Calculated properties

Crystal & Space group & System & Theory & Result \\
\hline
trigonal lithium aluminum ditelluride & P-3m1 & - & r2SCAN & volume 24 Å³/atom \\
tetragonal LaRh$_2$Si$_2$N & I4/mmm & +4.5% biaxial strain parallel to (100) & PBEsol & lowest optical phonon at the zone centre (negative if imaginary) 90.39 cm⁻¹ \\